At the ωB97M-V//ωB97X-D3(BJ) level, the gas-phase protolysis Ta(CH3)3Cl2 + CH3C(O)OH → Ta(CH3C(O)O)(CH3)3Cl + HCl shows an Eckart tunnelling correction κ for the highest-energy TS at 100 °C of 1, an Eckart tunnelling correction κ for the highest-energy TS at 200 °C of 1, an Eckart tunnelling correction κ for the highest-energy TS at 300 °C of 1 and an Eckart tunnelling correction κ for the highest-energy TS at 400 °C of 1.